Computed values

Within MS-B86bl, Sc4Ta2B3C (P1) is found to have a density of states within about 0.4 eV of the Fermi level of 0.602 states/eV per atom.